Simulation summary

Formula, Symmetry, Case, Method, Remark, Highest zone-center phonon frequency [cm⁻¹]
Pb₄Cd₂Se₅Te, "P3̄m1, trigonal", under biaxial strain of +1.5% in the (0001) plane, DFT (PBEsol), without LO-TO splitting, 148
BaZrN₂, "P4/nmm, tetragonal", -, DFT (PBEsol), without LO-TO splitting, 703
Ce3CrN, Pm-3m, -, MACE-MPA-0 (machine-learned potential), without LO-TO splitting, 357
ScZr₂Al, "P4/mmm, tetragonal", -, HSE12, without LO-TO splitting, 247